Calculated properties

Formula & Symmetry & Method & Shortest distance from Ag to its first shell of neighbours [Å] & Longest distance from Ag to its first shell of neighbours [Å] \\
\hline
AgIn & C2/m & DFT-r2SCAN & 2.864 & 3.561 \\